TiNbCo4 (F-43m), 1 + 1 superlattice | MS2 | net moment 0.69 μB per atom
triiron aluminide (Fm-3m) | AM05 | net moment 1.44 μB per atom [experimental value: saturation moment per atom 1.3 μB]
GdAl2 (P6/mmm) | WC | net moment 2.37 μB per atom [experimental value: GdAl2 (MgCu2 type, Fd-3m): saturation moment per atom 2.37 μB (single crystal, 4.2 K, induction magnetometry)]
La2MnRh2 (Immm) | r2SCAN meta-GGA | net moment 0.81 μB per atom